Q: What does transition-state theory on optB88-vdW//r²SCAN+rVV10 (no better than guessing on published processes) give for the initial uptake of (1-ethyl-1,4-cyclohexadiene)(ethylbenzene)ruthenium after the inhibitor trimethoxy(propyl)silane (100 Pa; a layer with a one-molecule gap in each cell wherever it stays) on clean Ru(0001) vs. methylated amorphous SiO₂ as a proxy for SiOCH, with Si-CH₃ and OH densities of 2.8 and 1.4 nm⁻² (at 10 Pa precursor) (remark: r2SCAN+rVV10 missed its lab check on sticking probabilities; first steps on ideal surfaces, not a film's selectivity; one patch of a glass that a learned potential made; the limits are for a further step that takes 1 s or no time; the slab may have a lower form; this approach missed its lab check on selectivity; uptake on Ru(0001) may be too high; uptake on SiOCH may be too low)?
A: The lower limit of log10 of the uptake-rate ratio Ru(0001)/SiOCH at 150 °C is 8.7, the lower limit of log10 of the uptake-rate ratio Ru(0001)/SiOCH at 250 °C is 8.3, the lower limit of log10 of the uptake-rate ratio Ru(0001)/SiOCH at 350 °C is 7.9, the orders of magnitude by which uptake on Ru(0001) is faster than on SiOCH at 150 °C, upper limit is 10.7, the orders of magnitude by which uptake on Ru(0001) is faster than on SiOCH at 250 °C, upper limit is 12.4 and the orders of magnitude by which uptake on Ru(0001) is faster than on SiOCH at 350 °C, upper limit is 12.8.